Calculated properties

Calculations on B4PAs2Sb (R3m) (+0.5% biaxial strain in the (11-20) plane) with PBEsol (remark: without LO-TO splitting) yield a highest phonon wavenumber at q = 0 (without LO–TO splitting) of 771 cm^-1. Calculations on cubic Sr2ZrPdO6 (Fm-3m, cubic) with r2SCAN yield a cell volume per atom of 13 Å^3/atom. With r2SCAN, we obtain for trigonal Na2ZrAs2 (P-3m1, trigonal) a ρ_calc of 4.157 g/cm3, a nearest-neighbor distance averaged over all atoms of 2.782 angstrom, an a of 4.160 angstrom, a c-axis lattice parameter of 7.650 angstrom and an average of the 6 shortest interatomic distances from the Zr site of 2.812 angstrom. Calculations on Ti4GeSi7 (P4mm) with r2SCAN yield a ρ_calc of 4.453 g/cm3, a nearest-neighbor distance averaged over all atoms of 2.632 angstrom, an a of 4.530 angstrom, a c-axis lattice parameter of 8.372 angstrom and an average of the 10 shortest interatomic distances from the Ti site of 2.696 angstrom. Calculations on tetragonal NaBeSb (P4/nmm, tetragonal) with HSE06 yield a CBM effective mass of 0.32 mₑ. Calculations on hexagonal KNaTe (P-62m, hexagonal) with PBEsol yield a m_h* (harmonic average over directions) of 0.629 mₑ. Calculations on ZrTiN2 (Pmma) with r2SCAN+D3(BJ) yield an enthalpy of formation of -1.9 eV per atom. With HSE06, we obtain for Sc2CuAl (P4/mmm) (remark: without LO-TO splitting) a highest phonon wavenumber at q = 0 (without LO–TO splitting) of 281 cm^-1.